chalcopyrite MgSiAs2 (I-42d)
functional: DFT-HSE06
assured hole density-of-states effective mass (HSE06): 0.36 mₑ

Sc2C(0001) [P-3m1]/Si3N4(10-10) [P63/m]
functional: r2SCAN+rVV10
remark: this method failed a lab check: work of separation
work of separation W_sep: 3.30 J m-2

Sb2Te3(0001) [R-3m]/NaRhO2(10-14) [R-3m]
functional: r2SCAN+rVV10
work of separation W_sep: 0.612 J m-2
minimum distance across the interface d_min: 2.63 angstrom
interfacial dipole shift: 0.547 eV

GaAs0.8125P0.1875/GaAs heterojunction, coherently strained to (001)-oriented GaAs0.125P0.875
functional: HSE06 + SOC
ΔEc (second layer relative to the first layer): -0.0586 eV
ΔEv (first layer relative to the second layer): -0.121 eV
computed Eg(first layer): 1.65 eV
computed Eg(second layer): 1.47 eV

Ag(110) [Fm-3m]/CsPbCl3(110) [Pm-3m], lattice match 2
functional: r2SCAN+rVV10
remark: this method failed a lab check: work of separation
work of separation W_sep: 0.509 J m-2

Pd(100) [Fm-3m]/Rb2PaF7(11-1) [C2/c]
functional: r2SCAN+rVV10
remark: this method failed a lab check: work of separation
work of separation W_sep: 0.343 J m-2

Nb(110) [Im-3m]/NbIr3(110) [Pm-3m], lattice match 3
functional: r2SCAN+rVV10
work of separation W_sep: 6.17 J m-2
minimum distance across the interface d_min: 2.57 angstrom
interfacial contact potential: -0.0154 eV

La2Zr2O7(110) [Fd-3m]/BeSe(110) [F-43m]
functional: r2SCAN+rVV10
work of separation W_sep: 1.06 J m-2
minimum distance across the interface d_min: 1.54 angstrom
interfacial dipole shift: -1.75 eV